Simulation summary

tetragonal niobium nitride (Nb4N3) (I4/mmm), solute Ir atoms, chemical potentials bounded by the elemental phases or spontaneous vacancy formation, competing compounds not considered by optB86b-vdW on r2SCAN geometries (remark: the same calculation in r2SCAN missed its lab check; this route is in doubt) => equilibrium activation energy of diffusion by Nb vacancies, from its most stable site (Nb-rich) 5.03 eV, equilibrium activation energy of diffusion by Nb vacancies, from its most stable site (N-rich) 3.01 eV
NbC (Fm-3m), dissolved Cd, rich limits set by the pure elements or spontaneous vacancies, ignoring other compounds by r²SCAN (remark: this method missed its lab check; this route is in doubt) => equilibrium activation energy of diffusion by Nb vacancies, from its most stable site (Nb-rich) 6.75 eV, equilibrium activation energy of diffusion by C vacancies, from its most stable site (Nb-rich) 5.12 eV, equilibrium activation energy of diffusion by Nb vacancies, from its most stable site (C-rich) 6.69 eV, equilibrium activation energy of diffusion by C vacancies, from its most stable site (C-rich) 5.31 eV
hexagonal NbN (niobium mononitride) (P-6m2), solute Y atoms, chemical potentials bounded by the elemental phases or spontaneous vacancy formation, competing compounds not considered by optB86b-vdW on r2SCAN geometries (remark: the same calculation in r2SCAN missed its lab check) => equilibrium activation energy of diffusion by Nb vacancies, from its most stable site (Nb-rich) 6.09 eV, equilibrium activation energy of diffusion by Nb vacancies, from its most stable site (N-rich) 3.42 eV